r2SCAN+U run on Ba4NpPu3O12 in R-3 finished: abs(m_spin) on Np (SOC) = 2.45 μ_B, abs(m_spin) on Pu (SOC) = 3.38 μ_B, total spin magnetic moment with spin-orbit coupling = 8.64 μB per formula unit
DFT-r2SCAN run on CrPt3Cu2 in Cmmm finished: abs(m_spin) on Cr (SOC) = 2.88 μ_B
DFT-r2SCAN run on FePt3 in Cmmm finished: abs(m_spin) on Fe (SOC) = 3.43 μ_B, abs(m_spin) on Pt (SOC) = 0.36 μ_B, total spin magnetic moment with spin-orbit coupling = 4.36 μB per formula unit
DFT-r2SCAN run on Co3Sn2S2 in R-3m finished: abs(m_spin) on Co (SOC) = 0.44 μ_B, total spin magnetic moment with spin-orbit coupling = 1.00 μB per formula unit
DFT-r2SCAN run on Na4CuTeO6 in C2/c finished: abs(m_spin) on Cu (SOC) = 0.64 μ_B, total spin magnetic moment with spin-orbit coupling = 1.00 μB per formula unit
DFT-r2SCAN run on Li2PaF6 in P-31m finished: abs(m_spin) on Pa (SOC) = 0.75 μ_B, total spin magnetic moment with spin-orbit coupling = 0.95 μB per formula unit
DFT-r2SCAN run on ThPuS4 in P4/mmm finished: abs(m_spin) on Pu (SOC) = 3.97 μ_B
r2SCAN+rVV10 run on ordered VTe1.5Se0.5 in Pm finished: abs(m_spin) on V (SOC) = 1.49 μ_B
DFT-r2SCAN run on Np2Co2In in P4/mbm finished: abs(m_spin) on Np (SOC) = 3.21 μ_B, abs(m_spin) on Co (SOC) = 1.22 μ_B, total spin magnetic moment with spin-orbit coupling = 5.60 μB per formula unit
DFT-r2SCAN run on Ra2CdNpO6 in Fm-3m finished: abs(m_spin) on Np (SOC) = 0.95 μ_B
DFT-r2SCAN run on Na3U2VS6 in C2/m finished: abs(m_spin) on U (SOC) = 2.11 μ_B, abs(m_spin) on V (SOC) = 2.39 μ_B
r2SCAN+rVV10 run on Ba6AgTe2I3 in C2/m finished: abs(m_spin) on Ag (SOC) = 0.21 μ_B
r2SCAN+U+rVV10 run on ordered Hf0.5Ti0.5Cl3 in P-31c finished: abs(m_spin) on Ti (SOC) = 1.52 μ_B
DFT-r2SCAN run on Sr2GdIrO6 in C2/m finished: abs(m_spin) on Gd (SOC) = 6.77 μ_B, abs(m_spin) on Ir (SOC) = 0.76 μ_B, total spin magnetic moment with spin-orbit coupling = 5.19 μB per formula unit
DFT-r2SCAN run on CrAu14Ge in Amm2 finished: abs(m_spin) on Cr (SOC) = 3.80 μ_B
DFT-r2SCAN run on Mn2NiSb6 in P-31m finished: abs(m_spin) on Mn (SOC) = 3.45 μ_B
DFT-r2SCAN run on MgFeRhPt in F-43m finished: abs(m_spin) on Fe (SOC) = 3.49 μ_B, abs(m_spin) on Rh (SOC) = 0.70 μ_B, abs(m_spin) on Pt (SOC) = 0.33 μ_B, total spin magnetic moment with spin-orbit coupling = 4.39 μB per formula unit
r2SCAN+U run on chromium tantalate in C2/m finished: abs(m_spin) on Cr (SOC) = 2.38 μ_B
DFT-r2SCAN run on V2WCo9 in R3m finished: abs(m_spin) on V (SOC) = 1.04 μ_B, abs(m_spin) on W (SOC) = 0.31 μ_B, total spin magnetic moment with spin-orbit coupling = 4.81 μB per formula unit
DFT-r2SCAN run on CeAuPb in P6_3/mmc finished: abs(m_spin) on Ce (SOC) = 1.09 μ_B
r2SCAN+U run on Ba2ScUO6 in Fm-3m finished: abs(m_spin) on U (SOC) = 0.83 μ_B
DFT-r2SCAN run on ScHf2TaCo8 in R3m finished: abs(m_spin) on Sc (SOC) = 0.27 μ_B, abs(m_spin) on Hf (SOC) = 0.27 μ_B, abs(m_spin) on Ta (SOC) = 0.31 μ_B, abs(m_spin) on Co (SOC) = 1.36 μ_B, total spin magnetic moment with spin-orbit coupling = 8.28 μB per formula unit
DFT-r2SCAN run on Co5Pt6Cu in Cmmm finished: abs(m_spin) on Co (SOC) = 2.22 μ_B, abs(m_spin) on Pt (SOC) = 0.35 μ_B, total spin magnetic moment with spin-orbit coupling = 12.63 μB per formula unit
DFT-r2SCAN run on AcNpO4 in C2/c finished: abs(m_spin) on Np (SOC) = 1.64 μ_B, total spin magnetic moment with spin-orbit coupling = 1.87 μB per formula unit